Calculated properties

BEEF-vdW on rev-vdW-DF2 geometries gives an ordered monolayer of the carboxylic acid C13H10O2 (R-COOH → RCOO* + H*, R = biphenyl-4-yl, H* on a surface anion) on bare (10-10) surface of AlN (coverage 3.24 molecules nm⁻², 1 per surface cell) (remark: not checked against measurements) a reaction energy per molecule (from the uncoated surface and the gas, negative if favourable) of -4.90 eV.
harmonic transition-state theory on rev-vdW-DF2 predicts that the reaction Co(iPr-amd)2* → Co(iPr-amd)* + iPr-amd* on Si-terminated CoSi2(111) precovered with 5.4 Cl per nm² (1.49 nm² cell, iPr-amd: N,N'-diisopropylacetamidinate) (remark: this method missed its lab check on clean surfaces' barriers; includes a transfer of charge that depends on the cell, and is probably overstated; a lower path may have been missed; may be too fast, as any rise to the separated fragments isn't counted) has a log10 of the forward rate constant in s⁻¹ (200 °C) of -13.3, a log10 of the forward rate constant in s⁻¹ (300 °C) of -9.1 and a log10 of the forward rate constant in s⁻¹ (400 °C) of -6.1.
r2SCAN+rVV10 gives a substrate-free (0001) slab of 4 cation planes cut from hexagonal La2O3 (space group P-3m1) (2 O added as peroxide to each face per 53 Å² cell, 2×2, Miller indices referred to a 3.9 × 3.9 × 6.1 Å cell) (remark: not checked against measurements) a surface stress along the cell's 7.86 Å edge (positive if tensile) of 1.90 N/m, a surface stress perpendicular to the cell's 7.86 Å edge (positive if tensile) of 0.40 N/m and a magnitude of the shear surface stress along the cell's 7.86 Å edge of 0.36 N/m.
r2SCAN meta-GGA gives Rh diffusing interstitially in TaN (No. 187) (remark: not checked against measurements) a migration barrier (within the (001) plane) of 2.45 eV, a upper bound on the migration barrier (in all three dimensions) of 3.82 eV and a solution energy at the highest saddle (against bulk Rh) of 13.59 eV.
G0W0@ωB97X-D3(BJ)//ωB97X-D3(BJ) predicts that gaseous Hacac (name: acetylacetone (enol)) has a binding energy of occupied level 1 (counted from the highest, with levels of like energy grouped) of 9.2 eV, a binding energy of occupied level 2 (counted from the highest, with levels of like energy grouped) of 10.0 eV, a binding energy of occupied level 3 (counted from the highest, with levels of like energy grouped) of 12.7 eV, a binding energy of occupied level 4 (counted from the highest, with levels of like energy grouped) of 13.2 eV, a binding energy of occupied level 5 (counted from the highest, with levels of like energy grouped) of 13.7 eV and a binding energy of occupied level 6 (counted from the highest, with levels of like energy grouped) of 14.6 eV.
RPBE//rev-vdW-DF2 gives Al(C2H5)3 on F-precovered (17.5 nm⁻²) Al-terminated γ-TiAl(110) (1.37 nm² surface supercell) (remark: the same calculation in rev-vdW-DF2 missed its lab check on clean surfaces; the surface itself rearranges; an adsorbed state may be short-lived; it may split as it lands; the layer has a lower arrangement that the search missed; the search may have missed a lower arrangement of the layer; may include a further rebuilding of the surface; it binds differently on the clean surface) a change in adsorption energy from the clean surface (positive if weaker) of -0.23 eV.
PBE0-D3(BJ)/SMD//B3LYP-D4 predicts that hydrolytic cleavage of the niobium–oxygen bond of the Nb2O5 model compound NbO(OH)2-ONbO(OH)2 by H2O in an aqueous medium (3 extra explicit H2O, pure water, hydrolysis reaction) (remark: this method missed its lab check; the change with temperature is unreliable; the metal has fewer neighbors than in many solids, so may react far more easily than its film; the metal may hold too few waters; ωB97M-V's barriers on metals are below measured ones; forms with a further bridge, which can be much lower, were left out) has a log10 of the Eyring rate per bond in s⁻¹ (80 °C, in pure water) of 7.7 and a log10 of the Eyring rate per bond in s⁻¹ (160 °C, in pure water) of 7.4.
LAK on r2SCAN geometries predicts that a Zn atom (bonded to 4 O at 1.88 to 2.26 Å) in a-Ga-Zn-O (cation ratio Ga:Zn = 1:2) (undefected host, quenched structure no. 5) (remark: such values missed their lab check; a learned potential made the glass) has a quadrupole coupling C_Q of ⁶⁷Zn of 37.9 MHz.
HSE06 hybrid DFT predicts that substitutional Sc on the Hf site next to substitutional Ta on the Hf site in monoclinic HfO2 (charge -1, spin 1/2, about C1 symmetry, nucleus: O with 3 Hf at 2.13 to 2.25 Å and 1 Ta at 2.18 Å, 2.18 Å from the atom with the most spin) (remark: the sign means little, as η is near 1) has a quadrupole coupling eQVzz/h of ¹⁷O of 1.08 MHz and a field-gradient asymmetry η of 0.99.
r2SCAN meta-GGA predicts that an O atom (bonded to 1 In, 1 Ga and 1 Zn; 3.00 Å from the defect) at an O vacancy (charge +2; the missing O was bonded to 2 In and 1 Ga; nearest metals In at 2.3 Å, In at 2.3 Å, Ga at 3.2 Å, Ga at 3.3 Å and Ga at 3.3 Å) in In-Ga-Zn oxide (amorphous, 1:1:2 metal atomic ratio) (remark: such values missed their lab check; a learned potential made the glass; includes a lasting rearrangement of the glass) has a quadrupole coupling C_Q of ¹⁷O of 5.14 MHz and a field-gradient asymmetry η of 0.36.
DD-PBE0 on HSE06 geometries gives Ag on Si's site in 3C-SiC (F-43m) (3C polytype, charge -2, spin 1/2, about C3v symmetry, nucleus: C with 4 Si at 1.87 to 1.90 Å, 6.4 Å from the atom with the most spin, mean of 3 alike) an isotropic ¹³C hyperfine coupling a of 9.01 MHz, an axial ¹³C hyperfine coupling b (A∥ = a + 2b) of 1.38 MHz and a net spin on the atom (in its Voronoi cell) of 0.013 electrons.
r2SCAN molecular dynamics predicts that one impact of a neutral 50 eV Ar atom on α-quartz SiO2(0001) with 9.7 geminal silanols per nm², after adding 2.8 HF per nm² (incident along the normal, on a line that passes 1.49 Å from H 2.4 Å above the top and 1.65 Å from O 1.6 Å above the top, slab at 0 K, depths below the host's highest atom, negative above it) (remark: one trajectory, not a mean) has a distance from the projectile to its nearest atom (at 0.8 fs) of 2.97 Å, a distance from the projectile to its nearest atom (at 5 fs) of 2.43 Å, a distance from the projectile to its nearest atom (at 9.2 fs) of 1.96 Å, a distance from the projectile to its nearest atom (at 13.4 fs) of 1.69 Å, a distance from the projectile to its nearest atom (at 17.6 fs) of 1.69 Å and a distance from the projectile to its nearest atom (at 22 fs) of 1.64 Å.
G0W0@ωB97X-D3(BJ)//ωB97X-D3(BJ) predicts that gaseous HfCl(OH)3 (name: chlorotrihydroxohafnium) (remark: not checked against measurements) has a binding energy of occupied level 7 (counted from the highest, with levels of like energy grouped) of 17.1 eV, a binding energy of occupied level 8 (counted from the highest, with levels of like energy grouped) of 17.6 eV, a binding energy of occupied level 9 (counted from the highest, with levels of like energy grouped) of 23.8 eV and a binding energy of occupied level 10 (counted from the highest, with levels of like energy grouped) of 30.5 eV.
DD-PBE0 on HSE06 geometries gives substitutional Rh on the Al site in alpha-Al2O3 (charge +1, spin 1/2, about C1 symmetry, nucleus: O with 3 Al at 1.89 to 2.05 Å and 1 Rh at 1.97 Å, 1.97 Å from the atom with the most spin) an isotropic ¹⁷O hyperfine coupling a of -2.67 MHz, an axial ¹⁷O hyperfine coupling b (A∥ = a + 2b) of -6.01 MHz, a quadrupole coupling eQVzz/h of ¹⁷O of -4.32 MHz and a net spin on the atom (in its Voronoi cell) of 0.025 electrons.
r2SCAN meta-GGA gives F interstitial in amorphous In-Ga-Zn-O (In:Ga:Zn = 4:1:1) (q = -1, F present as a fluoride ion with F–Zn 2.02 Å, F–Zn 2.14 Å, F–In 2.26 Å) (remark: a learned potential made the glass) a highest harmonic wavenumber of the defect's atoms, with the host held of 365 cm-1 and a Bader charge of that F of -0.80 e.
PBEsol on r2SCAN geometries gives Al interstitial in a-Ta40W35Si25 (initially placed in the largest voids and relaxed, averaged over sites) (remark: the same calculation in r2SCAN missed its lab check; a learned potential made the glass; some hops end in hardly any well; other atoms move most in some hops; some hops don't start from their lowest state; an estimate, as the glass settled further at some sites; the glass settled further at some sites; single hops understate the barrier to diffusion) a solution energy at the easiest hop's saddle (against bulk Al) of 1.82 eV.